HSE06 run on Rb4TlF5 (I4), neutral F vacancy (6-fold site), 40-atom cell, from the pure elements finished: E_form = 5.61 eV